Calculated properties

GFN1-xTB (tight binding) run on WMo2S6 (space group P3m1), +2% uniaxial strain along [11-20], other dimensions held (remark: doubtful: it relaxed to a cell whose proportions differ from the given one's by over 8%) finished: conduction-band effective mass = 0.82 mₑ
PBEsol run on Al2O6ScY (space group No. 123) finished: conduction-band effective mass = 0.66 mₑ
PBEsol run on Ta3VO10 (space group Pm), +1.6% biaxial strain in the (001) plane, other dimensions held (remark: doubtful) finished: conduction-band effective mass = 2.92 mₑ
r2SCAN+D3(BJ) run on ZnSnO2 (space group P4/nmm) finished: conduction-band effective mass = 0.36 mₑ
PBEsol run on Al3InN4 (space group No. 8) finished: conduction-band effective mass = 0.24 mₑ
r²SCAN run on Ba5P4 (space group No. 62), uniaxial strain ∥ [001]: +1.6% (remark: doubtful) finished: conduction-band effective mass = 1.73 mₑ
vdW-DF-cx run on Au3CsO2 (space group No. 164), (10-10) biaxial strain, ε = -2.25% (remark: doubtful: it relaxed to a cell whose proportions differ from the given one's by over 8%) finished: conduction-band effective mass = 0.64 mₑ
TPSS run on SnSi7C8 (space group Pm) finished: conduction-band effective mass = 0.34 mₑ
r²SCAN run on B6N5P (space group No. 8), (010) biaxial strain, ε = -2% finished: conduction-band effective mass = 0.42 mₑ
vdW-DF-cx run on Ga3InSSe3 (space group No. 156), (0001) biaxial strain, ε = +1% finished: conduction-band effective mass = 0.09 mₑ
PBE run on AlSb (space group F-43m), -3% biaxial strain in the (001) plane finished: conduction-band effective mass = 0.30 mₑ [experiment: unstrained AlSb (F-43m): electron mass = 0.3 m_e (optical)]
r²SCAN run on Pb2ZrHfO6 (space group Pmm2) finished: conduction-band effective mass = 0.33 mₑ
PBEsol run on YAlO3 (yttrium monoaluminate) (space group No. 155) finished: conduction-band effective mass = 0.48 mₑ
LDA run on O9Pb3Ti2Zr (space group No. 25), +3% (100) biaxial strain, out-of-plane dimension fixed (remark: doubtful) finished: conduction-band effective mass = 1.12 mₑ
PBEsol run on GaInO3 II, same cell size and shape as LuGaO3 finished: conduction-band effective mass = 0.18 mₑ
PBEsol run on Cl5Cs3Zn (space group No. 140), uniaxially strained by +1.5% along [100], zero transverse strain finished: conduction-band effective mass = 0.42 mₑ
LDA run on Br4Cd3Cl2 (space group No. 2) finished: conduction-band effective mass = 0.26 mₑ
GFN1-xTB (tight binding) run on W4SSe6Te (space group Cm), -0.75% biaxial strain in the (100) plane (remark: doubtful) finished: conduction-band effective mass = 0.55 mₑ
GFN1-xTB (tight binding) run on Mo2S3Se (space group P3m1) (remark: doubtful: it relaxed to a cell whose proportions differ from the given one's by over 8%) finished: conduction-band effective mass = 0.80 mₑ
PBEsol run on N2OTiZr (space group No. 8) finished: conduction-band effective mass = 1.16 mₑ
PBEsol run on AgCuS3Th (space group No. 63), same cell size and shape as KThCuS3 finished: conduction-band effective mass = 1.12 mₑ
LDA run on InN3Sc2 (space group No. 12), (001) biaxial strain, ε = -2.4% finished: conduction-band effective mass = 0.37 mₑ
PBEsol run on delafossite copper tantalum nitride (remark: doubtful) finished: conduction-band effective mass = 0.31 mₑ
PBEsol run on Mg2ZnO3 (space group P-3m1), +1.6% uniaxial strain along [0001] finished: conduction-band effective mass = 0.30 mₑ
PBE run on O4SiSn (space group No. 9), uniaxial strain ∥ [100]: -1.5% finished: conduction-band effective mass = 0.75 mₑ
MS2 run on alpha-germanium(II) selenide, uniaxial strain ∥ [001]: -1.5% finished: conduction-band effective mass = 0.23 mₑ
LDA run on Cs2TlBiF6 (space group Fm-3m) finished: conduction-band effective mass = 0.41 mₑ
PBEsol run on O8Si3Sn (space group No. 5), external pressure of 9 GPa finished: conduction-band effective mass = 0.52 mₑ
r²SCAN run on InN3Y2 (space group No. 164) finished: conduction-band effective mass = 0.44 mₑ
RPBE run on La2O7ScTa (space group No. 65), same cell size and shape as La2LuTaO7 finished: conduction-band effective mass = 2.14 mₑ
PBEsol run on γ-CuBr (space group F-43m), +1% biaxial strain in the (111) plane finished: conduction-band effective mass = 0.11 mₑ [experiment: unstrained CuBr (zinc blende, F-43m): electron mass = 0.21 m_e]
PBE run on Al2LaO6Y (space group No. 164) finished: conduction-band effective mass = 0.40 mₑ